Calculated properties

Calculations on ZrN (space group Fm-3m) (in tension along [111], other stresses relaxed) with RPBE yield a tensile stress (true) at 15% extension of 42.9 GPa and a tensile stress (true) at 17.5% extension of 49.2 GPa.